Simulation summary

Formula; Theory; Remark; Result
one Ga atom on an ideal, vacancy-free InSe ML membrane (freestanding); HSE06+rVV10 on r²SCAN+rVV10 geometries; "not checked against measurements; may not be converged"; through-plane migration barrier across the sheet from the landing site 1.15 eV
Li single atom on a free-standing 1H-MoSe2 monolayer with a single O-for-Se substitution in the top Se layer; r²SCAN+rVV10; not checked against measurements; "top-to-bottom penetration barrier (E_b) from the as-landed adsorbed state 3.75 eV; crossing barrier from the lower face to the upper face, with the landed adatom as initial state 3.21 eV"
one Sn atom on defect-free freestanding single-layer 1H-MoTe2; rev-vdW-DF2 on r²SCAN+rVV10 geometries; "not checked against measurements; the top is a crossing of two electronic states; a trap on the path costs more to leave; assumes that the spin changes freely"; through-plane migration barrier across the sheet from the landing site 2.42 eV
single Hf atom on freestanding pristine monolayer 1T-SnS2; RPBE on r²SCAN+rVV10 geometries; "not checked against measurements; a trap on the path costs more to leave; assumes that the spin changes freely"; through-plane migration barrier across the sheet from the landing site 1.39 eV
one W atom adsorbed on a freestanding 1H-MoS2 monolayer bearing one upper-surface V_S, at 2% biaxial tension; rev-vdW-DF2 on r²SCAN+rVV10 geometries; not checked against measurements; "top-to-bottom penetration barrier (E_b) from the as-landed adsorbed state 2.41 eV; crossing barrier from the lower face to the upper face, with the landed adatom as initial state 2.03 eV; activation energy for penetration of the sheet from its lowest-energy site 2.44 eV"
one Sb atom on suspended single-layer 1H-WSe2 containing one W vacancy; RPBE on r²SCAN+rVV10 geometries; "not checked against measurements; a trap on the path costs more to leave; from below, a trap on the path costs more to leave; assumes that the spin changes freely; leaving the opening costs more"; "top-to-bottom penetration barrier (E_b) from the as-landed adsorbed state 1.30 eV; crossing barrier from the lower face to the upper face, with the landed adatom as initial state 1.30 eV"
one Mg atom on free-standing monolayer 1H-WSe2 with two Se vacancies, one in each face and as close as they can be; r²SCAN+rVV10; not checked against measurements; through-plane migration barrier across the sheet from the landing site 2.63 eV
one Sn atom on free-standing monolayer 1T-TiS2 with two S vacancies, one in each face and as close as they can be; RPBE on r²SCAN+rVV10 geometries; "not checked against measurements; the empty opening is metastable"; "through-plane migration barrier across the sheet from the landing site 1.64 eV; activation energy for penetration of the sheet from its lowest-energy site 1.73 eV"